DFT results

PBEsol ΔSCF on HSE06 geometries predicts that an O atom (bonded to 2 Zr at 2.04 to 2.25 Å and 2 Hf at 2.24 to 2.28 Å; 2.3 Å from the defect's centre; 2.4 Å into the orthorhombic Hf0.5Zr0.5O2 from the interface) at an O vacancy (charge 0; 3.0 Å into the orthorhombic Hf0.5Zr0.5O2 from the interface) in a stack of orthorhombic Hf0.5Zr0.5O2(100) on amorphous SiO2 (remark: atoms' shifts narrowly missed their lab check; one small model of the interface; the alloy is an ordered stand-in) has a core-level O 1s binding-energy shift (relative to the same atom without the defect) of 0.00 eV, an initial-state part of the O 1s shift (relative to the same atom without the defect) of 0.12 eV and a final-state (screening) part of the O 1s shift (relative to the same atom without the defect) of -0.12 eV.

DD-RSH-CAM gives a P-for-O substitution in monoclinic HfO$_{2}$ (space group P2$_{1}$/c, No. 14) (on the 4e site with 3 Hf + 1 O neighbours at a mean 2.19 Å) (remark: a further charge may be stable; this method missed its lab check) a highest stable charge of 5 e and a lowest stable charge of -1 e.

B2GP-PLYP-D3(BJ)//ωB97X-D3(BJ) predicts that the gas-phase EI fragmentation pathway GaCl(NH$_{2}$)$_{2}$ + e⁻ → Ga(NH$_{2}$)$_{2}$ + Cl⁺ + 2e⁻ (remark: not checked against measurements) has a thermochemical threshold energy at 0 K of 17.44 eV.

scalar-relativistic r2SCAN predicts that a neutral Cl atom interacting with a neutral Pd atom in vacuum (lowest electronic state found) has an energy of the next electron configuration found above the lowest (0.25 Å apart) of 0.52 eV, an energy of the next electron configuration found above the lowest (0.3 Å apart) of 0.19 eV, an energy of the next electron configuration found above the lowest (0.35 Å apart) of 0.69 eV, an energy of the next electron configuration found above the lowest (1 Å apart) of 0.64 eV, an energy of the next electron configuration found above the lowest (1.2 Å apart) of 0.35 eV and an energy of the next electron configuration found above the lowest (1.3 Å apart) of 0.51 eV.